Calculated properties

Ga2Al2PN3 (R3m) | PET-MAD-S 1.6 (machine-learned potential) (remark: without LO-TO splitting) | highest zone-center phonon frequency 748 cm⁻¹
LiH2I (P21/m) | SevenNet-0+D3(BJ) (machine-learned potential) (remark: doubtful) | formation energy -0.72 eV per atom
Ta2WSiC4 (P3m1) | PBEsol | formation energy 0.19 eV per atom
In4GaPAs4 (Imm2) | r²SCAN+SOC (remark: doubtful: the gap is so narrow that the bands may be inverted) | mean electron effective mass 0.02 electron masses